Task: estimate the DFT-r2SCAN result for an O atom (bonded to 2 In, 1 Ga and 1 Zn; 3.87 Å from the defect) at interstitial H (charge -1; as a hydroxyl; nearest metals Zn at 2.3 Å, Ga at 2.3 Å, In at 2.5 Å, Ga at 2.8 Å and In at 2.8 Å) in a-InGaZnO4 (cooling rate 3 K/ps) (remark: not checked against measurements; a learned potential made the glass; it may ionize in a larger cell; metals trap two of the electrons, and in HSE06 such forms are almost never as stable as charge +1; without the cell's charged background, about 0.2 eV higher per unit of positive charge; with the core hole its sign may differ).
Answer: O 1s binding energy shift in the initial-state approximation, relative to the O mean in the pristine film 0.54 eV and O 1s BE shift (initial state only, same atom, defective minus pristine) -0.03 eV